[GGA-PBEsol] Mg2Pt3Si in R-3m: cell volume per atom = 15.9 Å3/atom